Simulation summary

Ag6GeSO8 in I41/amd, Pb substituting for Ag (4-fold site), 1 in 12
functional: HSE
theoretical maximum gap around the Fermi energy: 0.923 eV
theoretical gap between the highest occupied and lowest unoccupied levels: 0.000 eV

Zr4Co7Ge6 in No. 229, manganese replacing zirconium, doped with 25% manganese
functional: r²SCAN
length of lattice vector a: 7.768 Å
average nearest-neighbor distance at the 12-coordinate dopant site: 2.735 Å
ΔV/V (per-atom volumes): -2.186 %